DFT results

crystal & system & functional & remark & nuclear quadrupole coupling constant C_Q of ¹⁷O [MHz] \\
\hline
amorphous InGaZnO4 with a low mass density of 5.53 g cm⁻³ & O atom (bonded to 2 In, 1 Ga and 1 Zn at 1.80 to 2.48 Å), quenched sample no. 5, free of defects & LAK on r2SCAN geometries & such values missed their lab check; a learned potential made the glass & 2.60 \\